DFT results

rev-vdW-DF2 gives the Ti(NH3)Cl* fragmentation step giving TiCl* + NH3* on a TiN(100) slab with an N/Ti mixed termination (remark: this method missed its lab check) an activation energy (Ea) relative to the adsorbed reactant state of 0.57 eV.